Calculated properties

r2SCAN ΔSCF on r2SCAN+rVV10 geometries predicts that a surface Zn atom (bonded to 3 O, and to O of the adsorbate; 1.2 Å below the adsorbate-free surface's top heavy atom) beside reacted H2O2 (split into HO2 (on Zn) and H (on O)) on hydroxylated (0001) surface of wurtzite ZnO with 5.6 bridging OH groups per nm² (coverage 0.92 per nm²) (remark: the slab has an unscreened polarization field; the slab's own field lowers the top's lines by roughly 0.2 eV against the substrate's; its calibration, in a metal, may not carry over; other products may be lower) has a core-level Zn 2p3/2 binding energy (from the vacuum level of the adsorbate-free surface, calibrated to one measured line) of 1024.18 eV.
PBEsol ΔSCF on r2SCAN+rVV10 geometries predicts that a Zn atom (in C2H5Zn; bonded to C, and to 3 O of the surface) of the adsorbed product of the step O-H* + ZnEt2 → O-ZnEt* + C2H6 on hydroxylated m-HfO2(001) at a bridging OH coverage of 7.6 nm⁻² (coverage 0.95 per nm²) (remark: its lab check passed, but had no case like this; its calibration, in a metal, may not carry over; the product may have lower forms) has a core-level Zn 2p3/2 binding energy (from the vacuum level of the adsorbate-free surface, calibrated to one measured line) of 1026.28 eV.